indium gallium zinc oxide InGaZnO4 in P2/m, W_{In}-V_{Zn} complex, Ga and Zn ordered in rows, charge 0, spin 1/2, on the In site with 6 O at a mean 2.19 Å, about C1 symmetry, nucleus: W with 7 O at 1.87 to 2.60 Å, part of the defect and with the most spin by DD-PBE0 on HSE06 geometries (remark: transition-metal guests' couplings missed their lab check; sensitive to the k-mesh; much of the isotropic part may be the PAW potential's error; the PAW potential made test molecules' isotropic parts too large; the orbital term is left out, and may be large; the isotropic part lacks core polarization) → isotropic ¹⁸³W hyperfine coupling a -191 MHz